Simulation summary

ordered Ge0.5Sn0.25Si0.25O2 (No. 2)
functional: rigid-ion Morse (force field)
G_VRH: 143.9 GPa
Young's modulus E in the Hill approximation: 366.5 GPa
highest zone-center phonon frequency of the computed cell: 957.0 cm^-1
GeSiO4–GeSnO4 mixing energy (P21/c endmembers as reference): 21.79 meV atom⁻¹